formula & symmetry & theory & maximum atomic magnetic moment μ$_{max}$ [μB] & saturation magnetization [T] & energy change from FM to the most stable non-FM ordering [meV per magnetic atom] \\
\hline
MoO$_5$Zn$_4$ & No. 131 & r2SCAN+U & 2.05 & 0.00 & -420 \\